First-principles data

## gaseous Sb(nPr)3
PBE0-D3(BJ) results
r(Sb-C) between the central atom and the ligand: 2.172 angstrom
IAO charge on the central Sb: 0.68 e
Bader partial charge on the Sb centre: 1.02 e

## gaseous SbMe2(hmds), hmds: bis(trimethylsilyl)amido
PBE0-D3(BJ) results
r(Sb-C) between the central atom and the ligand: 2.158 angstrom
r(Sb-N) between the central atom and the ligand: 2.059 angstrom
IAO charge on the central Sb: 0.90 e
Bader partial charge on the Sb centre: 1.29 e